Simulation summary

* K2ZnF4 (I4/mmm): r2SCAN, with faces that PET-OMat relaxed and DFT didn't E_f of a 5 nm particle (ML-relaxed slabs, no DFT relaxation) -2.838 eV atom⁻¹
* CaTaB₄ (P6/mmm): PBE, with faces that PET-OMat relaxed and DFT didn't E_f of a 5 nm particle (ML-relaxed slabs, no DFT relaxation) -0.398 eV atom⁻¹